compound & symmetry & case & expt. & functional & remark & result \\
\hline
C49-titanium disilicide & - & face: (0 1 0) & - & DFT (r2SCAN) & - & surface energy of the most stable (010) termination 1.80 J/m²; work function Φ of the (010) surface (lowest-energy termination) 4.18 eV \\
In₂GeSe & No. 122 & - & - & r²SCAN+rVV10 & - & Wulff shape elongation 1.11; flatness of the Wulff polyhedron 1; relative area of the most exposed facet family in the Wulff construction 42 %; area-weighted mean surface energy from the Wulff construction 0.64 J/m²; formation energy of a 5 nm nanoparticle -0.165 eV/atom; Wadell sphericity of the Wulff polyhedron 0.95 \\
cadmium silicon phosphide chalcopyrite & - & - & hole mass 0.7 m_e (chalcopyrite) & HSE06 with spin-orbit coupling where it matters, averaged at 300 K, over all directions & - & direction-averaged hole mass from HSE06 0.45 mₑ \\
BaPt₂P₃ & No. 14 & (1 0 1̄) surface & - & DFT (r2SCAN) & may be polar & surface energy σ 1.06 J/m² \\